Simulation summary

Calculations on IrCu2 in C2/m with SevenNet-0 (machine-learned potential) (remark: without LO-TO splitting) yield a highest zone-center phonon of 239 cm-1. With HSE, we obtain for LaYHgZn in F-43m (remark: without LO-TO splitting) a highest zone-center phonon of 127 cm-1. Calculations on K2ThCu2S4 in C2/m (at 4.5 GPa) with HSE (remark: without LO-TO splitting) yield a highest zone-center phonon of 330 cm-1. With GGA-PBEsol, we obtain for RhCu in P4mm (remark: without LO-TO splitting) a highest zone-center phonon of 266 cm-1. With rev-vdW-DF2, we obtain for GeS in P3m1 (remark: without LO-TO splitting) a highest zone-center phonon of 343 cm-1. With PET-OMAD-S (machine-learned potential), we obtain for Ca3Sn2PbTe6 in C2/m ((001) in-plane biaxial strain of +0.5%) (remark: without LO-TO splitting) a highest zone-center phonon of 164 cm-1. Calculations on MgScHf in I4mm with GGA-PBEsol (remark: without LO-TO splitting) yield a highest zone-center phonon of 243 cm-1. With HSE, we obtain for TiTa3Si2 in Fmm2 (+1.5% equibiaxial strain in (001), other strain components zero) (remark: without LO-TO splitting) a highest zone-center phonon of 414 cm-1. Calculations on alpha-SnS in Pnma (-2.25% axial strain in the [010] direction) with HSE (remark: without LO-TO splitting) yield a highest zone-center phonon of 299 cm-1. Calculations on CaAuZn2Si in I4mm (-3.6% axial strain in the [100] direction) with PET-OMAD-S (machine-learned potential) (remark: without LO-TO splitting) yield a highest zone-center phonon of 340 cm-1. Calculations on CuMg3Zn2 in Amm2 with PET-OMat-S (machine-learned potential) (remark: without LO-TO splitting) yield a highest zone-center phonon of 278 cm-1. With PET-OMat-S (machine-learned potential), we obtain for MnInGaTe4 in I-4 (remark: not the ground state; without LO-TO splitting) a highest zone-center phonon of 194 cm-1. With LDA, we obtain for CdRh2In in Fm-3m (remark: without LO-TO splitting) a highest zone-center phonon of 201 cm-1. With GGA-PBEsol, we obtain for Ba2Zn2OSe2F2 in I4/mmm (remark: without LO-TO splitting) a highest zone-center phonon of 342 cm-1. With r²SCAN, we obtain for Nb2AlSiGe in Imm2 (remark: without LO-TO splitting) a highest zone-center phonon of 439 cm-1. Calculations on ordered Ta0.5Nb0.5W2 in Cmm2 with GGA-PBEsol (remark: without LO-TO splitting) yield a highest zone-center phonon of 220 cm-1.